First-principles data

With rMS-RPBEl, we obtain for 2H-niobium diselenide a density of states within about 0.4 eV of the Fermi energy of 0.727 states/eV per atom.
Calculations on Pt substituting for Pd in SrPdZnGe2 in I-4m2 (1 in 5) with HISS yield a density of states within about 0.4 eV of the Fermi energy of 0.255 states/eV per atom.
With r²SCAN+D3(BJ)-ATM, we obtain for AgAu3Bi2In2Sn2 in P3m1, #156 a density of states within about 0.4 eV of the Fermi energy of 0.382 states/eV per atom.
Calculations on a neutral As vacancy in CaRhAsF in P4/nmm (32-atom cell) with DFT-HSE06 yield a density of states within about 0.4 eV of the Fermi energy of 0.219 states/eV per atom.
Calculations on Br substituting for C in Nb2GaC MAX phase in P63/mmc (1 in 8) with DFT-r2SCAN yield a density of states within about 0.4 eV of the Fermi energy of 0.443 states/eV per atom.
With DFT-PBEsol, we obtain for Ta substituting for Nb in NbRu3Si2 in P4/mmm (1 in 4) a density of states within about 0.4 eV of the Fermi energy of 0.529 states/eV per atom.
Calculations on Cu4GaLa2Zn3 in P-4m2, #115 with DFT-HSE06 yield a density of states within about 0.4 eV of the Fermi energy of 0.540 states/eV per atom.
With DFT-HSE06, we obtain for B4GaP5 in R3m, #160 (remark: doubtful: the average over energy may be far from the value at the Fermi level itself, and can even change the other way) a density of states within about 0.4 eV of the Fermi energy of 0.035 states/eV per atom.
Calculations on Ba-site Y (Y_Ba) in Ba6IrPt2 in R-3, #148 (1-in-24 replacement) with HISS yield a density of states within about 0.4 eV of the Fermi energy of 0.553 states/eV per atom.
Calculations on S-site N (N_S) in S4Ti5 in I4/m, #87 (1-in-12 replacement) with DFT-r2SCAN yield a density of states within about 0.4 eV of the Fermi energy of 0.706 states/eV per atom.
Calculations on Al-site Mg (Mg_Al) in AlNTi2 in P63/mmc, #194 (1-in-8 replacement) with DFT-PBEsol yield a density of states within about 0.4 eV of the Fermi energy of 0.461 states/eV per atom.
Calculations on Mn3Fe2Ge3 in P63/mcm with MS-B86bl yield a density of states within about 0.4 eV of the Fermi energy of 0.513 states/eV per atom, a spin polarization P close to the Fermi level of -31.04 % and a maximum local spin moment of 3.426 μB.